Computed values

[HSE] rhombohedral PdNi2Sn4 (10-11) (R-3m), d_slab = 10.6 Å: work function = 4.47 eV